{"compound": "bare Ru(0001)", "system": "reaction Hf(NMe2)4 → C8H23HfN4* + H* (by C-H scission; Hf(NMe2)4 = tetrakis(dimethylamido)hafnium) at a full inhibitor layer of 1,3-diisopropylimidazol-2-ylidene (bound by IiPr → C9H15N2* + ½ H2; 1.9 per nm²), 1.57 nm² cell", "method": "r2SCAN+rVV10", "reacting C–H bond distance at the saddle point [Å]": 1.95, "reacting H–Ru bond distance at the saddle point [Å]": 1.78, "reacting C–Ru bond distance at the saddle point [Å]": 3.69}
{"compound": "bare tungsten(110)", "system": "reaction Hf(NMe2)4 → C8H23HfN4* + H* (by C-H scission; Hf(NMe2)4 = tetrakis(dimethylamido)hafnium) at a full inhibitor layer of (dimethylamino)dimethyl(3,3,3-trifluoropropyl)silane (bound by SiMe2(C2H4CF3)(NMe2) → SiC6H13NF3* + CH3*; 1.3 per nm²), less one molecule per cell,, 1.48 nm² cell", "method": "r2SCAN+rVV10", "reacting C–H bond distance at the saddle point [Å]": 1.48, "reacting H–W bond distance at the saddle point [Å]": 1.80, "reacting C–W bond distance at the saddle point [Å]": 2.40}